Simulation summary

Formula, Space group, Functional, Remark, Electron effective mass [electron masses]
ScInAl2N4 (scandium indium aluminum nitride), No. 10, DFT (r2SCAN), doubtful, 0.59
Cu2TeI6, R-3, HSE06+D3(BJ), doubtful, 0.74
NaZnP, P-6m2, MS1, doubtful, 0.42
Cs5RbCl2Br4, No. 12, DFT (LDA), -, 0.38
SnGeSTe, No. 160, DFT (r2SCAN), -, 0.23
SrSnF6 (strontium tin fluoride), No. 225, GLLB-SC, -, 0.97
Mg2ZnSSeTe, C2, mBEEF, -, 0.24
Cs2PdCl4 (cesium palladium chloride), No. 123, DFT (PBEsol), doubtful, 1.40
Mg2Cd3Se3Te2, R3m, mTASK, -, 0.20
NaICl6, No. 148, DFT (r2SCAN), -, 2.77
ZnSiN2, No. 160, BLYP+D3(BJ), -, 0.25
Be2Zn4S2TeSe3, No. 5, vdW-DF3-opt1, -, 0.16
SrCu2Te2 (strontium copper telluride), No. 139, HSE12s+SOC, -, 0.25
CaB2GeO6, R-3, TM, doubtful, 1.33
RbTaOI3Br, No. 1, rVV10, doubtful, 0.98
Sr3Ca5Ru2N8 (strontium calcium ruthenium nitride), No. 1, hybrid DFT (HSE06), doubtful, 1.31